DFT results

Compound  System  Method  Remark  Thermochemical threshold at 0 K [eV]
polar dissociation of an isolated InClBr2 molecule to InClBr⁺ and Br⁻ by electron impact  -  CCSD(T)//ωB97X-D3(BJ)  not checked against measurements  7.87
gas-phase dissociative electron attachment e⁻ + SiCpMe2 → SiCpMe + CH3⁻  -  B2GP-PLYP-D3(BJ)//ωB97X-D3(BJ)  not checked against measurements  2.15
capture of a free electron by vapor-phase Pt(CO)2(PF3) with dissociation to Pt(CO)(PF3)⁻ + CO  -  r²SCAN-D4//ωB97X-D3(BJ)  not checked against measurements  0.24
gas-phase DEA reaction GeH2FCl + e⁻ → GeH2Cl⁻ + F  -  B2GP-PLYP-D3(BJ)//ωB97X-D3(BJ)  not checked against measurements  3.14
dissociative ionization of gas-phase CF3OCF=CF2 by electron impact to give F⁺ + CF2OCFCF2 + 2e⁻  parent molecule: perfluoro(methyl vinyl ether)  ωB97M-V//ωB97X-D3(BJ)  -  22.93
the gas-phase ion-pair formation e⁻ + Hf(SiMe3)(OMe)3 → Hf(SiMe3)(OMe)2⁺ + OCH3⁻ + e⁻  -  B2GP-PLYP-D3(BJ)//ωB97X-D3(BJ)  not checked against measurements  9.64
capture of a free electron by vapor-phase W(CO)4(PF3) with dissociation to W(CO)3(PF3)⁻ + CO  -  r²SCAN-D4//ωB97X-D3(BJ)  not checked against measurements  -0.14
gas-phase dissociative electron attachment e⁻ + Ir(MeCp)(CO)2 → Ir(CO)2 + MeCp⁻  -  ωB97M-V//ωB97X-D3(BJ)  not checked against measurements  2.39
gas-phase dissociative electron attachment e⁻ + GaMeI2 → GaMeI⁻ + I  -  PBE0-D3(BJ)//ωB97X-D3(BJ)  not checked against measurements  1.10
the gas-phase dissociative electron attachment e⁻ + CrOCl → CrCl⁻ + O  -  PBE0-D3(BJ)//ωB97X-D3(BJ)  not checked against measurements; a ground state's spin is unsure  3.49
gas-phase dissociative ionization e⁻ + HfF(NMe2)2 → HfF(NMe2)⁺ + NMe2 + 2 e⁻  -  B2GP-PLYP-D3(BJ)//ωB97X-D3(BJ)  not checked against measurements  10.32
gas-phase dissociative ionization e⁻ + Ta(CH2Ph)Cl4 → TaCl4⁺ + CH2Ph + 2 e⁻  -  ωB97M-V//ωB97X-D3(BJ)  not checked against measurements  9.24